Simulation summary

Formula & Functional & Remark & Result \\
\hline
V single atom + 21.8° 5/7 tilt GB (N-N bonds) in free-standing h-BN monolayer & RPBE on r2SCAN+rVV10 geometries & not checked against measurements; a trap on the path costs more to leave; from below, a trap on the path costs more to leave & barrier to pass through the sheet from where it lands (from above) 0.85 eV; barrier to pass through the sheet from where it lands (from below) 0.88 eV \\
one Zr atom on free-standing pristine monolayer 1T-PtS2 & rev-vdW-DF2 on r2SCAN+rVV10 geometries & not checked against measurements; may not be converged; a trap on the path costs more to leave & barrier to pass through the sheet from where it lands 0.43 eV \\